Simulation summary

formula	space group	system	theory	remark	result	experiment
LiOH	P4/nmm	Pb substituting for Li, under -1% of biaxial strain in the (001) plane, 1 in 8	DFT-HSE06	-	calculated maximum gap around the Fermi energy 1.251 eV; calculated energy gap between occupied and unoccupied states 0.872 eV; cell spin magnetic moment 0.996 μ_B; largest on-site spin moment 0.397 μ_B	-
PtHfS4	#12	neutral Hf vacancy, 36-atom simulation cell, with respect to the elemental phases	PBE+D3(BJ)	-	formation enthalpy 6.85 eV	-
trigonal Cr2NaK3O8	-	substitutional Br impurity at the O site (2-fold site), x_Br = 12.5%	MS2	-	cell spin magnetic moment 1 μ_B; largest on-site spin moment 0.825 μ_B	-
LaNi2Si2	-	(100) film, about 8 Å thick (on the ordered crystal's own axes), with Sr for the outermost La	DFT-PBEsol	-	E_vac − EF 3.70 eV	-
In2AlSbAs2	P3m1	neutral Sb vacancy, 24-atom cell	DFT-PBEsol	doubtful: the moment doesn't fit the electron count, so bands are partly filled on this k-mesh	cell spin magnetic moment 0.666 μ_B; largest on-site spin moment 0.065 μ_B	-
GaAl2Li3O6	#12	(010) slab, 12.8 Å thick film	DFT-PBE	doubtful: it includes the strain energy of another functional's geometry	surface formation energy 1.89 J/m²	-
W3SeS5	-	sheet	GLLB-SC	-	calculated band gap 2.55 eV	-
Mg3CdO4	#6	-	DFT-PBEsol	-	E_f -2.27 eV/atom	-
thallium arsenic selenide (Tl3AsSe3)	#160	(11-20) slab, 9.7 Å thick film	HSE06@PBE	-	calculated band gap 1.60 eV	bulk Tl3AsSe3 (R3m): band gap = 1.3 eV
BeCdSSe	R3m	-	PBE+D3(BJ)	-	calculated band gap 1.97 eV	-
Ni2Fe3	#166	-	DFT-PBEsol	-	length of lattice vector a 3.968 Å; c-axis length 12.09 Å; ρ 8.605 g/cm³; mean nearest-neighbour (NN) spacing 2.393 Å; min. internuclear distance 2.377 Å	-
orthorhombic MgGeN2	Pna21	(100) surface, 11.0 Å film	DFT-PBEsol	-	surface formation energy 1.75 J/m²	-
CrMo2	#139	(110) slab, 10.9 Å thick film	rVV10	doubtful: it includes the strain energy of another functional's geometry	surface formation energy 3.03 J/m²	-
tungsten (W)	-	(311) slab, 6.7 Å thick film	revPBE	-	E_vac − EF 3.50 eV	work function = 4.55 eV ((311) face, 300 K, thermionic electron beam method)
trigonal GST	-	substitutional Pb impurity at the Sb site, 1 in every 8 substituted	optB88-vdW	doubtful: it includes the strain energy of another functional's geometry	substitution energy E_sub -0.53 eV	-
Si3CGe2	#119	(100) slab, 7.2 Å thick film	DFT (LDA)	-	E_vac − EF 4.87 eV	-